crystal & system & theory & remark & overall reaction energy ΔE (isolated reactants → isolated products) [eV] & net energy change from isolated reactants to isolated products at the most favorable site examined [eV] & ΔE (separated reactants → adsorbed products, before desorption) [eV] & desorption energy E_des of the gaseous product [eV] \\
\hline
α-cristobalite SiO2(101) with 4.9 single silanols per nm² & reaction O-GaEt2* + N2H4 → O-GaEt(NHNH2)* + C2H6 (co-reactant's ligand exchange; following O-H* + GaEt3 → O-GaEt2* + C2H6; the grafted Ga is bonded to one O and one OH of the surface), 1.63 nm² cell & RPBE//r2SCAN+rVV10 & not checked against measurements & -0.70 & -0.81 & -0.45 & -0.25 \\